DFT results

compound & space group & system & theory & result \\
\hline
orthorhombic InGa$_5$P$_6$ & Pmm2 & Al incorporated on the Ga sublattice (Al$_{Ga}$) (site 1 of 3), 10% Al substitution & HSE06 & lattice constant a 3.912 Å; lattice constant b 11.76 Å; lattice constant c 5.537 Å; mean distance from the doped site to its 4 nearest neighbours 2.372 Å; change in volume per atom 0.040 % \\
ZrGe2 & P6222 & - & r2SCAN & lattice constant a 5.146 Å; lattice constant c 7.093 Å; density 7.243 g/cm³; mean distance to the nearest neighbour 2.785 Å; mean distance from Zr to its 10 nearest neighbours 2.902 Å \\